First-principles data

Substitutional S on the N site neighboring substitutional Zr on the Al site in AlN (charge +1, spin 1/2, about Cs symmetry, nucleus: S with 3 Al at 2.20 Å and 1 Zr at 2.44 Å, part of the defect, 2.44 Å from the atom with the most spin) was studied in r2SCAN on HSE06 geometries (remark: the isotropic part lacks core polarization), where its isotropic component of the sulfur-33 hyperfine interaction equals -10.1 MHz and its anisotropic ³³S hyperfine parameter b (A∥ = a + 2b) equals -0.82 MHz.